DFT results

Formula; Theory; Remark; Work of separation [J/m^2]
P63/mmc Tb(0001) on P3121 BiPO4(10-10); r2SCAN+rVV10; this method failed a lab check: work of separation; 3.10